Calculations on boron-doped 4H-SiC with a doping concentration of 10^16.7 cm⁻³, grown at 1550 °C, an anion share of 1 and a hydrogen pressure of 10^−1 bar with VASP (PBEsol) (remark: hydrogen from H2 or its compound with the anion, whichever gives it the lower chemical potential; in holes, at the solubility limit) yield a log10 of the doping limit per cm³ of 18.44. Calculations on a solid solution of 20 mol% GaSe in InSe, Cd-doped at a level of 10^15 cm⁻³, after growth at 650 °C with anion share 0.78 with VASP (PBEsol with hybrid band edges) (remark: in holes, at the solubility limit) yield a log10 of the doping limit per cm³ of 15.96. With HSE (25% exact exchange in Si, 33% in Ge) defect energies with mass action, we obtain for Ga-doped Ge (10^20.44 cm⁻³) grown at 900 °C (remark: in holes, at the solubility limit) a log10 of the doping limit per cm³ of 20.72. Calculations on cubic (3C) SiC with aluminum doping of 10^19 cm⁻³, annealed at 1200 °C after growth at 1800 °C, an anion share of 0.5 and a hydrogen pressure of 10^−1 bar with our DFT code (r²SCAN) (remark: hydrogen from H2 or its compound with the anion, whichever gives it the lower chemical potential; in holes, at the solubility limit) yield a log10 of the doping limit per cm³ of 20.25. Calculations on Ga-doped Si (10^19.9 cm⁻³) grown at 900 °C with VASP (PBEsol) (remark: in holes, at the solubility limit) yield a log10 of the doping limit per cm³ of 19.88. Calculations on a crystal of WSe2 grown at anion share 0.7 and a temperature of 1050 °C, with niobium doping of 10^19.6 per cm³ with VASP (PBEsol with hybrid band edges) (remark: in holes, at the solubility limit) yield a log10 of the doping limit per cm³ of 20.82. With our DFT code (r²SCAN), we obtain for ZnTe with 1% CdTe, doped with 10^17.5 cm⁻³ As and 10^17.4 cm⁻³ O, grown at 700 °C with anion share 0 (remark: in holes, at the solubility limit) a log10 of the doping limit per cm³ of 19.99. With VASP (PBEsol), we obtain for a crystal of CdTe grown at anion share 1 and a temperature of 620 °C, with silver doping of 10^16.9 per cm³ (remark: in holes, at the solubility limit) a log10 of the doping limit per cm³ of 19.92. With HSE (33% exact exchange) defect energies in mass action, we obtain for GaSb grown in a hydrogen ambient (10^−1 bar, 700 °C, anion share 0.8) with Zn at a doping level of 10^20.37 cm⁻³ and given a post-growth anneal at 400 °C (remark: in holes, at the solubility limit) a log10 of the doping limit per cm³ of 20.53. Calculations on a crystal of SnSe grown at anion share 1 and a temperature of 340 °C, with sodium doping of 10^18.68 per cm³ with VASP (PBEsol with hybrid band edges) (remark: in holes, at the solubility limit) yield a log10 of the doping limit per cm³ of 19.58. With VASP (PBEsol), we obtain for (Be, Te)-codoped GaAs (10^20.3 and 10^18.2 cm⁻³, respectively) grown at 600 °C and an anion share of 0.55 (remark: in holes, at the solubility limit) a log10 of the doping limit per cm³ of 20.54. With HSE (33% exact exchange) defect energies in mass action, we obtain for GaSb–GaAs alloy (45% GaAs) doped with Zn to 10^20 cm⁻³, grown at 700 °C, anion share 0.5 and a hydrogen partial pressure of 10^−1 bar, with a post-growth anneal at 450 °C (remark: in holes, at the solubility limit) a log10 of the doping limit per cm³ of 20.26. With VASP (PBEsol with hybrid band edges), we obtain for ZnTe–MgTe alloy (3% MgTe) doped with P to 10^18.3 cm⁻³, grown at 1000 °C, anion share 0.55 and a hydrogen partial pressure of 10^0 bar, with a post-growth anneal at 450 °C (remark: in holes, at the solubility limit) a log10 of the doping limit per cm³ of 19.07. With VASP (PBEsol), we obtain for a crystal of BP grown at anion share 0.5 and a temperature of 1100 °C, with beryllium doping of 10^19 per cm³ (remark: in holes, at the solubility limit) a log10 of the doping limit per cm³ of 19.55. Calculations on GaAs–GaP alloy (50% GaP) doped with Zn to 10^17.45 cm⁻³, grown at 800 °C, anion share 0.45 and a hydrogen partial pressure of 10^−1 bar, with a post-growth anneal at 550 °C with VASP (PBEsol with hybrid band edges) (remark: in holes, at the solubility limit) yield a log10 of the doping limit per cm³ of 19.46. Calculations on a solid solution of 30 mol% MoS2 in WS2, Ta-doped at a level of 10^20.6 cm⁻³, after growth at 1100 °C with anion share 0.7 with VASP (PBEsol with hybrid band edges) (remark: in holes, at the solubility limit) yield a log10 of the doping limit per cm³ of 20.58. With VASP (PBEsol with hybrid band edges), we obtain for a crystal of WS2 grown at anion share 1 and a temperature of 1000 °C, with niobium doping of 10^20.4 per cm³ (remark: in holes, at the solubility limit) a log10 of the doping limit per cm³ of 19.88. Calculations on a crystal of SnO grown at anion share 1 and a temperature of 450 °C, with thallium doping of 10^17.5 per cm³ with HSE (33% exact exchange) defect energies in mass action (remark: in holes, at the solubility limit) yield a log10 of the doping limit per cm³ of 18.53. Calculations on a solid solution of 10 mol% AlSb in GaSb, Cd-doped at a level of 10^19 cm⁻³, after growth at 525 °C with anion share 0.2 with VASP (PBEsol with hybrid band edges) (remark: in holes, at the solubility limit) yield a log10 of the doping limit per cm³ of 19.19. Calculations on GaSb, doped with 10^18.85 cm⁻³ Be, grown at 625 °C with anion share 0.5 and 10^−3 bar of hydrogen, annealed at 500 °C with VASP (PBEsol with hybrid band edges) (remark: in holes, at the solubility limit) yield a log10 of the doping limit per cm³ of 19.78. Calculations on 10^18 cm⁻³ Si in AlGaN with 81% Al, grown at 1050 °C and Δμ(N) = −0.3 eV with our DFT code (r²SCAN, Freysoldt) (remark: the most electrons that any dose of the donor gives) yield a log10 of the doping limit per cm³ of 16.80. With our DFT code (r²SCAN), we obtain for a solid solution of 25 mol% AlAs in GaAs, Cd-doped at a level of 10^18.55 cm⁻³, after growth at 400 °C with anion share 0.5 (remark: in holes, at the solubility limit) a log10 of the doping limit per cm³ of 17.84. With VASP (PBEsol with hybrid band edges), we obtain for a crystal of GaP grown at anion share 0.48 and a temperature of 1000 °C, with zinc doping of 10^16.72 per cm³ (remark: in holes, at the solubility limit) a log10 of the doping limit per cm³ of 19.44. Calculations on a solid solution of 32 mol% MgTe in ZnTe, Li-doped at a level of 10^17.3 cm⁻³, after growth at 600 °C with anion share 1 with VASP (PBEsol) (remark: in holes, at the solubility limit) yield a log10 of the doping limit per cm³ of 19.61. With our DFT code (r²SCAN), we obtain for CuAlO2–CuGaO2 alloy (50% CuGaO2) doped with Mg to 10^19.9 cm⁻³, grown at 950 °C, anion share 0.6, copper share 1 and a hydrogen partial pressure of 10^−2 bar, with a post-growth anneal at 600 °C (remark: hydrogen from H2 or its compound with the anion, whichever gives it the lower chemical potential; in holes, at the solubility limit) a log10 of the doping limit per cm³ of 20.99. Calculations on B-doped Si (10^17.1 cm⁻³) grown at 1200 °C with VASP (PBEsol with hybrid band edges) (remark: in holes, at the solubility limit) yield a log10 of the doping limit per cm³ of 19.95. Calculations on (Na, Sb)-codoped SnS (10^19.95 and 10^19.8 cm⁻³, respectively) grown at 375 °C and an anion share of 1 with VASP (PBEsol with hybrid band edges) (remark: in holes, at the solubility limit) yield a log10 of the doping limit per cm³ of 19.83. With HSE (33% exact exchange) defect energies with mass action, we obtain for a crystal of ZnTe grown at anion share 0.31 and a temperature of 1000 °C, with phosphorus doping of 10^17.62 per cm³ (remark: in holes, at the solubility limit) a log10 of the doping limit per cm³ of 19.53. Calculations on CuInSe2 grown at 450 °C (anion share 0.8, Cu share 0.5) with Zn at a doping level of 10^18 cm⁻³ with VASP (PBEsol) (remark: in holes, at the solubility limit) yield a log10 of the doping limit per cm³ of 20.61. With our DFT code (r²SCAN), we obtain for cubic BN doped with beryllium to a concentration of 10^18.5 cm⁻³ and grown at 1600 °C, anion share 1 and a hydrogen pressure of 10^0 bar (remark: hydrogen from H2 or its compound with the anion, whichever gives it the lower chemical potential; in holes, at the solubility limit) a log10 of the doping limit per cm³ of 19.23. With our DFT code (r²SCAN), we obtain for a crystal of InP grown at anion share 0.93 and a temperature of 1000 °C, with beryllium doping of 10^16.5 per cm³ (remark: in holes, at the solubility limit) a log10 of the doping limit per cm³ of 18.00. Calculations on Si-doped AlGaN (85% Al, [Si] = 10^18 cm⁻³) grown at 1050 °C with Δμ(N) = −0.3 eV with our DFT code (r²SCAN, Freysoldt) (remark: the most electrons that any dose of the donor gives) yield a log10 of the doping limit per cm³ of 16.57.